DFT results

1. Ga2Cu4MnMg (No. 123): DFT-r2SCAN Mn 3d PDOS at EF (states/eV/Mn atom) 0.39, Cu 3d PDOS at EF (states/eV/Cu atom) 0.073, Ga 4s PDOS at EF (states/eV/Ga atom) 0.050, Ga 4p PDOS at EF (states/eV/Ga atom) 0.35
2. WTaCa2O6 (No. 146): DFT-HSE06 largest absolute integrated magnetization in any W atomic sphere 1.35 Bohr magnetons
3. Sr6Bi2SbN (P21/c): r²SCAN+rVV10 electron effective mass along [010] 0.12 m₀, effective mass of electrons at an angle of 14° to the crystallographic c axis 0.15 m₀, electron eff. mass (14° off the (100) normal) 0.17 m₀
4. Al4Cu8La (No. 139): DFT-r2SCAN modulus of elasticity in shear 39.5 GPa, Young's modulus 106 GPa, Poisson's ratio 0.34, density ρ 6.65 g/cm3, incompressibility K 112 GPa, A^U 1.5
5. Sn6Co6Y (No. 191): DFT-r2SCAN wavelength of the reflectance dip 390 nm, reflectance R(λ_dip) 47 %
6. Pd3Ag4 (Immm): DFT-r2SCAN elastic constant C11 198 GPa, elastic constant C12 126 GPa, elastic constant C13 76.8 GPa, elastic constant C22 164 GPa, elastic constant C23 120 GPa, elastic constant C33 209 GPa
7. Cu2AgK3F9 (No. 164): DFT-r2SCAN net spin moment 0.00 μ_B/atom
8. MnSc2Ge2 (No. 12): DFT-r2SCAN net spin moment 0.00 μ_B/atom
9. AuCuSeS3 (No. 11): DFT-r2SCAN E(VB) − E(VB−1) 0.07 eV
10. NaCa2SbO (P4/mmm): DFT-r2SCAN energy above the ground-state hull 36 meV/atom, crystal binding energy relative to isolated atoms 3.97 eV per atom, density ρ 3.78 g/cm3, formation energy per atom including spin-orbit coupling -1.844 eV per atom
11. Ga4Pd2MgSr (No. 166): DFT-r2SCAN resistivity × MFP, worst axis 31.8 ×10⁻¹⁶ Ω m²
12. Co6ErGe6 (No. 191): DFT-r2SCAN resistivity × MFP, worst axis 55.8 ×10⁻¹⁶ Ω m²
13. NbAsO4 (P-1): DFT-r2SCAN bulk modulus 44 GPa
14. CrSCl (No. 160): r²SCAN+rVV10 shifted to the HSE06 gap E_onset (direct absorption, α = 1/μm) 3.27 eV, calculated absorption onset energy minus bandgap 0.47 eV, E_onset (direct absorption, α = 10/μm) 3.45 eV, direct contribution to the absorption coefficient at 589 nm 0.00 per μm, ideal solar cell efficiency for a 0.5 μm thick absorber with direct absorption only 2.0 %
15. TcNbSi (No. 189): DFT-r2SCAN absorption cross section per unit volume of a small sphere in water from 400 to 700 nm 7.2 μm²/μm³, absorption cross section per unit volume of a small sphere in water from 700 to 1350 nm 4.0 μm²/μm³
16. GaZn2Ir5B2 (No. 127): DFT-r2SCAN Ga 4p electron count per atom (filled states) 2.4, occupied Ga 4p band centre relative to EF -4.60 eV, B 2p electron count per atom (filled states) 2.6, occupied B 2p band centre relative to EF -5.55 eV
17. Y8PtSe4S3 (R-3m): DFT-r2SCAN plasma frequency 2.63 eV, r.m.s. Fermi speed 4.28 ×10⁵ m/s, ρλ 34.7 ×10⁻¹⁶ Ω m², smallest principal plasma frequency 2.60 eV, plasma frequency along the direction where it is highest 2.69 eV, product of resistivity and electron mean free path along the most favourable axis 32.1 ×10⁻¹⁶ Ω m²
18. HBr phase III: r²SCAN+rVV10 elastic constant C11 11.2 GPa, elastic constant C12 4.7 GPa, elastic constant C13 3.3 GPa, elastic constant C22 11.9 GPa, elastic constant C23 7.3 GPa, elastic constant C33 14.6 GPa
19. TcTa (No. 221): DFT-r2SCAN imaginary part of the dielectric constant due to interband transitions at 3 eV 27, imaginary part of the dielectric constant due to interband transitions at 5 eV 19
20. Zn9Zr2La (No. 166): DFT-r2SCAN log-log slope of magnetic moment versus volume 0.45, incompressibility K 96.8 GPa
21. Sr3TiRuO7 (I4mm): DFT-r2SCAN plasma frequency 2.04 eV, r.m.s. Fermi speed 4.36 ×10⁵ m/s, ρλ 53.5 ×10⁻¹⁶ Ω m², smallest principal plasma frequency 0.09 eV, plasma frequency along the direction where it is highest 2.50 eV, product of resistivity and electron mean free path along the most favourable axis 35.7 ×10⁻¹⁶ Ω m²
22. Ga2RbCsBr8 (No. 148): r²SCAN+rVV10 shifted to the HSE06 gap RI at 589 nm (polarization ⊥ c) 1.78, refractive index n in the crystallographic c direction at λ = 589 nm 1.77
23. CoNi6Pd (P4/mmm): DFT-r2SCAN net spin moment 0.83 μ_B/atom
24. Al2Cu2PdRhTi2 (No. 115): DFT-r2SCAN wavelength of the reflectance dip 470 nm, reflectance R(λ_dip) 40 %